Simulation summary

compound, case, method, remark, result
wurtzite GaN with Mg on 16.7% of the cation sites and Hf on 16.7% of the cation sites, "(0001) film at -2% biaxial strain, one quasi-random Ga32Mg8Hf8N48 cell, single domain", r2SCAN+rVV10, not checked against measurements, elastic stiffness coefficient c11 (Voigt notation) 309 GPa; elastic stiffness coefficient c12 (Voigt notation) 151 GPa; elastic stiffness coefficient c13 (Voigt notation) 119 GPa; elastic stiffness coefficient c33 (Voigt notation) 302 GPa; elastic stiffness coefficient c44 (Voigt notation) 70 GPa
polar orthorhombic (Pca21) ZrO₂ with Ca on 3.12% of the cation sites and compensating vacancies on 1.56% of the O sites, "coherently strained (111) film, +3% biaxial, disorder represented by one Zr₃₁CaO₆₃ quasirandom cell, single ferroelectric domain, 1-axis long, 3-axis parallel to the fluorite-referenced polarization", r2SCAN+rVV10, not checked against measurements, elastic stiffness coefficient c11 (Voigt notation) 236 GPa; elastic stiffness coefficient c22 (Voigt notation) 353 GPa; elastic stiffness coefficient c33 (Voigt notation) 363 GPa; elastic stiffness coefficient c23 (Voigt notation) 109 GPa; elastic stiffness coefficient c13 (Voigt notation) 62 GPa; elastic stiffness coefficient c12 (Voigt notation) 83 GPa
Hf₀.₅Zr₀.₅O₂ (Pca2₁) doped with Ge at 6.25% of the cation sublattice, "coherently strained (001) film, -3% biaxial, disorder represented by one Hf₁₅Zr₁₅Ge₂O₆₄ quasirandom cell, single ferroelectric domain, 1-axis long, 3-axis parallel to the fluorite-referenced polarization", r2SCAN+rVV10, not checked against measurements, elastic stiffness coefficient c11 (Voigt notation) 463 GPa; elastic stiffness coefficient c22 (Voigt notation) 384 GPa; elastic stiffness coefficient c33 (Voigt notation) 393 GPa; elastic stiffness coefficient c23 (Voigt notation) 159 GPa; elastic stiffness coefficient c13 (Voigt notation) 139 GPa; elastic stiffness coefficient c12 (Voigt notation) 211 GPa
polar orthorhombic (Pca21) ZrO2 with La on 12.5% of the cation sites and F on 6.25% of the anion sites, "stress-free, one quasi-random Zr28La4O60F4 cell, single domain, axis 1 the long one and 3 along the polarization as counted from fluorite", r2SCAN+rVV10, not checked against measurements, elastic stiffness coefficient c11 (Voigt notation) 308 GPa; elastic stiffness coefficient c22 (Voigt notation) 337 GPa; elastic stiffness coefficient c33 (Voigt notation) 348 GPa; elastic stiffness coefficient c23 (Voigt notation) 131 GPa; elastic stiffness coefficient c13 (Voigt notation) 109 GPa; elastic stiffness coefficient c12 (Voigt notation) 126 GPa
"polar orthorhombic (Pca21) HfO2 with La on 6.25% of the cation sites, Si on 3.12% of the cation sites and compensating vacancies on 1.56% of the O sites", "stress-free, one quasi-random Hf29La2SiO63 cell, single domain, axis 1 the long one and 3 along the polarization as counted from fluorite", r2SCAN, not checked against measurements; a more distorted form of the stress-free polar phase is lower, elastic stiffness coefficient c11 (Voigt notation) 314 GPa; elastic stiffness coefficient c22 (Voigt notation) 375 GPa; elastic stiffness coefficient c33 (Voigt notation) 378 GPa; elastic stiffness coefficient c23 (Voigt notation) 132 GPa; elastic stiffness coefficient c13 (Voigt notation) 110 GPa; elastic stiffness coefficient c12 (Voigt notation) 128 GPa
wz-AlN with a cation-site In concentration of 33.3%, "(0001) film, equibiaxial strain 0%, one SQS realization (Al₃₂In₁₆N₄₈), single polarization domain", r2SCAN, not checked against measurements, elastic stiffness coefficient c11 (Voigt notation) 326 GPa; elastic stiffness coefficient c12 (Voigt notation) 127 GPa; elastic stiffness coefficient c13 (Voigt notation) 102 GPa; elastic stiffness coefficient c33 (Voigt notation) 331 GPa; elastic stiffness coefficient c44 (Voigt notation) 90 GPa
wurtzite AlN with Li on 4.17% of the cation sites and V on 4.17% of the cation sites, "stress-free, one quasi-random Al44Li2V2N48 cell, single domain", r2SCAN+rVV10, not checked against measurements, elastic stiffness coefficient c11 (Voigt notation) 377 GPa; elastic stiffness coefficient c12 (Voigt notation) 136 GPa; elastic stiffness coefficient c13 (Voigt notation) 107 GPa; elastic stiffness coefficient c33 (Voigt notation) 340 GPa; elastic stiffness coefficient c44 (Voigt notation) 114 GPa
wurtzite AlN with Sr on 12.5% of the cation sites and Ti on 12.5% of the cation sites, "stress-free, one quasi-random Al36Sr6Ti6N48 cell, single domain", r2SCAN+rVV10, not checked against measurements, elastic stiffness coefficient c11 (Voigt notation) 290 GPa; elastic stiffness coefficient c12 (Voigt notation) 133 GPa; elastic stiffness coefficient c13 (Voigt notation) 107 GPa; elastic stiffness coefficient c33 (Voigt notation) 280 GPa; elastic stiffness coefficient c44 (Voigt notation) 85 GPa
polar orthorhombic (Pca21) ZrO₂ with Yb on 6.25% of the cation sites and compensating vacancies on 1.56% of the O sites, "stress-free, one Zr₃₀Yb₂O₆₃ SQS, monodomain, 1 = long axis, 3 = polarization direction with fluorite as the nonpolar reference", LDA, not checked against measurements, elastic stiffness coefficient c11 (Voigt notation) 383 GPa; elastic stiffness coefficient c22 (Voigt notation) 384 GPa; elastic stiffness coefficient c33 (Voigt notation) 374 GPa; elastic stiffness coefficient c23 (Voigt notation) 134 GPa; elastic stiffness coefficient c13 (Voigt notation) 131 GPa; elastic stiffness coefficient c12 (Voigt notation) 165 GPa
wurtzite Zn₀.₆₇Mg₀.₃₃O with tin substituted on 2.08% of cation sites and a compensating cation-vacancy concentration of 2.08% of cation sites, "fully relaxed, single Zn₃₀Mg₁₆SnO₄₈ SQS, single domain", LDA, not checked against measurements; linear only in small strains, elastic stiffness coefficient c11 (Voigt notation) 202 GPa; elastic stiffness coefficient c12 (Voigt notation) 124 GPa; elastic stiffness coefficient c13 (Voigt notation) 102 GPa; elastic stiffness coefficient c33 (Voigt notation) 96 GPa; elastic stiffness coefficient c44 (Voigt notation) 42 GPa
"Be and Sn co-doped wurtzite GaN (16.7% and 16.7% of cation sites, respectively)", "fully relaxed, single Ga₃₂Be₈Sn₈N₄₈ SQS, single domain", LDA, not checked against measurements, elastic stiffness coefficient c11 (Voigt notation) 337 GPa; elastic stiffness coefficient c12 (Voigt notation) 126 GPa; elastic stiffness coefficient c13 (Voigt notation) 98 GPa; elastic stiffness coefficient c33 (Voigt notation) 365 GPa; elastic stiffness coefficient c44 (Voigt notation) 90 GPa
polar orthorhombic (Pca21) ZrO₂ with La on 6.25% of the cation sites and compensating vacancies on 1.56% of the O sites, "stress-free, one Zr₃₀La₂O₆₃ SQS, monodomain, 1 = long axis, 3 = polarization direction with fluorite as the nonpolar reference", HSE06, not checked against measurements, elastic stiffness coefficient c11 (Voigt notation) 312 GPa; elastic stiffness coefficient c22 (Voigt notation) 366 GPa; elastic stiffness coefficient c33 (Voigt notation) 370 GPa; elastic stiffness coefficient c23 (Voigt notation) 123 GPa; elastic stiffness coefficient c13 (Voigt notation) 94 GPa; elastic stiffness coefficient c12 (Voigt notation) 121 GPa
wurtzite Al₀.₆₇Sc₀.₃₃N in which Be replaces 2.08% of the cations and O replaces 2.08% of the anions, "fully relaxed, single Al₃₁Sc₁₆BeN₄₇O SQS, single domain", r2SCAN+rVV10, not checked against measurements, elastic stiffness coefficient c11 (Voigt notation) 303 GPa; elastic stiffness coefficient c12 (Voigt notation) 145 GPa; elastic stiffness coefficient c13 (Voigt notation) 129 GPa; elastic stiffness coefficient c33 (Voigt notation) 204 GPa; elastic stiffness coefficient c44 (Voigt notation) 101 GPa
polar orthorhombic (Pca21) HfO2 with Sr on 3.12% of the cation sites and compensating vacancies on 1.56% of the O sites, "(111) film at -2% biaxial strain, one quasi-random Hf31SrO63 cell, single domain, axis 1 the long one and 3 along the polarization as counted from fluorite", r2SCAN, not checked against measurements, elastic stiffness coefficient c11 (Voigt notation) 418 GPa; elastic stiffness coefficient c22 (Voigt notation) 402 GPa; elastic stiffness coefficient c33 (Voigt notation) 395 GPa; elastic stiffness coefficient c23 (Voigt notation) 134 GPa; elastic stiffness coefficient c13 (Voigt notation) 131 GPa; elastic stiffness coefficient c12 (Voigt notation) 166 GPa
polar orthorhombic (Pca21) Hf₀.₅Zr₀.₅O₂ with Gd on 12.5% of the cation sites and compensating vacancies on 3.12% of the O sites, "coherently strained (111) film, +2% biaxial, disorder represented by one Hf₁₄Zr₁₄Gd₄O₆₂ quasirandom cell, single ferroelectric domain, 1-axis long, 3-axis parallel to the fluorite-referenced polarization", PBEsol, not checked against measurements; the polar phase is strongly distorted, elastic stiffness coefficient c11 (Voigt notation) 264 GPa; elastic stiffness coefficient c22 (Voigt notation) 349 GPa; elastic stiffness coefficient c33 (Voigt notation) 355 GPa; elastic stiffness coefficient c23 (Voigt notation) 118 GPa; elastic stiffness coefficient c13 (Voigt notation) 84 GPa; elastic stiffness coefficient c12 (Voigt notation) 105 GPa
wz-GaN with a cation-site Sb concentration of 8.33%, "fully relaxed, single Ga₄₄Sb₄N₄₈ SQS, single domain", HSE06, not checked against measurements, elastic stiffness coefficient c11 (Voigt notation) 306 GPa; elastic stiffness coefficient c12 (Voigt notation) 114 GPa; elastic stiffness coefficient c13 (Voigt notation) 100 GPa; elastic stiffness coefficient c33 (Voigt notation) 354 GPa; elastic stiffness coefficient c44 (Voigt notation) 89 GPa